We ran PBEsol on r2SCAN+rVV10 geometries on the anatase polymorph of TiO2 with 1 Ga and 1 V incorporated substitutionally at Ti sites for every 16 formula units (lowest arrangement found, stress-free, space group P1, the ideal anatase cell's axes a ≤ b) (remark: not checked against measurements) and found that its ⟨Z*aa⟩ of Ga is 3.93 e, its average Ga Born charge Z* parallel to b is 3.79 e, its average dynamical effective charge of gallium in the c direction is 3.94 e, its ⟨Z*aa⟩ of O is -3.17 e, its average O Born charge Z* parallel to b is -3.10 e and its average dynamical effective charge of oxygen in the c direction is -2.80 e.